{"compound": "LuPt₂Si", "space_group": "Pnma", "method": "DFT-r2SCAN", "rms Fermi velocity [10⁵ m/s]": 4.29}